First-principles data

the reaction of H3O⁺(aq) with the SiO2 model cluster Si(OSiH3)2F-OSiH3 that hydrolyzes the Si–O bond (explicit solvation by 3 further H2O, 1 mol dm⁻³ etchant, by an associative mechanism) was studied in ωB97M-V/SMD//B3LYP-D4 (remark: this method missed its lab check; probably too high, as the hydronium must stay beside the bond), where its relative electronic energy of the first intermediate (adduct, separated reactants = 0) equals -6.2 kJ/mol, its ΔE(TS2, 2 H transfers) relative to separated reactants equals 23.3 kJ/mol, its INT2 (adduct) electronic energy relative to infinitely separated reactants equals 0.7 kJ/mol and its electronic energy ΔE of the third reaction intermediate (adduct) measured from the separated reactants equals 1.3 kJ/mol.